Mg-Si codoped zincblende AlN with 8.33% and 8.33% of the cations replaced, respectively, fully relaxed, single Al40Mg4Si4N48 SQS; r2SCAN (remark: not checked against measurements); a lattice parameter: 4.377 Å